Within vdW-DF2, neutral Pd on the Zn site (Pd$_{Zn}$) in Sr$_{2}$PdZn in R3m (supercell size: 28 atoms, reference: pure elements) (remark: doubtful: it includes the strain energy of another functional's geometry) is found to have a formation energy of -0.34 eV.
A neutral vacancy on the Mo sublattice (V$_{Mo}$) in HfMoN in P3m1 (supercell size: 27 atoms, reference: pure elements) was studied in r²SCAN, where its formation energy equals 1.88 eV.
A neutral vacancy on the S sublattice (V$_{S}$) (site 2 of 3) in WMo$_{3}$S$_{3}$Te$_{5}$ in Pm (supercell size: 24 atoms, reference: pure elements) was studied in SCAN+rVV10 (remark: doubtful: it includes the strain energy of another functional's geometry), where its formation energy equals 3.52 eV.
A neutral vacancy on the Rh sublattice (V$_{Rh}$) in La$_{2}$Rh$_{3}$Ge in P6$_{3}$/mmc (supercell size: 36 atoms, reference: pure elements) was studied in r2SCAN+SOC (remark: doubtful: it includes the strain energy of another functional's geometry), where its formation energy equals 1.85 eV.